nickel grain boundary diffusion in fcc aluminum at the Σ9 (221)[1$\bar{1}$0] symmetric tilt GB / r2SCAN meta-GGA (remark: this method missed its lab check) / energy penalty for substitutional occupancy by Ni relative to its most stable state there 0.44 eV / energy of the Ni_Al–V_Al pair relative to the most stable Ni state there 0.61 eV / E(Ni interstitial or interstitialcy) − E(most stable Ni state there) 0.00 eV